Simulation summary

K2Li2IrO4 (space group C2/m) by r2SCAN meta-GGA => formation enthalpy -1.53 eV per atom
NaLiHfBr6 (space group P-31c) by r2SCAN+rVV10 => Hf 5d orbital occupancy per atom 2.5, Br 4p orbital occupancy per atom 5.5, normalized first moment of the occupied Br 4p projected density of states about the VBM -1.46 eV
VPt2Al4 (space group R-3m) by r2SCAN meta-GGA => dNN(Pt–Al) 2.53 Å, dNN(V–Al) 2.67 Å
YVSe2S2 (space group P-1) by r2SCAN+rVV10 shifted to the HSE06 gap => principal refractive index at 589 nm (45° from b) 3.03, index of refraction at 589 nm for light polarized 40° from the c-axis 3.19, n(589 nm) at 10° from the a axis 3.56
CuSO4·H2O (space group P-1) by r2SCAN+U+rVV10 => average Cu Bader charge 1.36 e, average H Bader charge 0.65 e, average S Bader charge 4.09 e, average O Bader charge -1.35 e
CaZn11Al (space group C2/m) by r2SCAN meta-GGA => hyperbolic bandwidth 0.00 eV, average interband ε₂ between 800 and 2500 nm 67
Sc2HfZr4 (space group R3m) by r2SCAN meta-GGA => total DOS at the Fermi energy calculated with SOC 0.98 per eV per atom, atomisation energy per atom including spin-orbit effects 5.17 eV per atom
Rb2SiSe2S (space group C2/m) by r2SCAN+rVV10 shifted to the HSE06 gap => refractive index n (λ → ∞) 1.96, ε∞ 3.86, real part of the complex refractive index at 589 nm 2.03, birefringence in the long-wavelength limit 0.147, optical anisotropy Δn (589 nm) 0.179, Abbe's number 20